First-principles data

* monoclinic MnZnS₂ in Cm, (010) in-plane biaxial strain of -1%: DFT (PBEsol) volume 19.3 Å³ per atom